Calculated properties

compound  symmetry  system  functional  remark  principal ²⁵Mg hyperfine value (smallest in size) [MHz]  principal ²⁵Mg hyperfine value (middle in size) [MHz]  principal ²⁵Mg hyperfine value (largest in size) [MHz]
periclase (MgO)  -  Mg-site Sc paired with the Mg vacancy, charge 0, spin 1/2, about Cs symmetry, nucleus: Mg with 6 O at 2.01 to 2.22 Å, 2.22 Å from the atom with the most spin  hybrid DFT (HSE06)  HSE06, which gave the structure, may spread the hole too far; the isotropic part lacks core polarization  3.88  6.38  6.38
bixbyite In2O3  Ia-3  In-site Mg paired with In-site Mg, charge -1, spin 1/2, on the In site with 6 O at a mean 2.18 Å and the In site with 6 O at a mean 2.19 Å, about C1 symmetry, nucleus: Mg with 6 O at 2.10 to 2.18 Å, part of the defect, 2.1 Å from the atom with the most spin  hybrid DFT (HSE06)  this charge is never the stable one; the isotropic part lacks core polarization  2.93  3.68  3.71
h-BN  P63/mmc  B-on-N antisite paired with B-site Mg, at the measured lattice, charge 0, spin 1/2, about C1 symmetry, nucleus: Mg with 3 N at 1.92 to 2.15 Å, part of the defect, 2.28 Å from the atom with the most spin  hybrid DFT (HSE06)  the isotropic part lacks core polarization  -16.5  -16.6  -22.1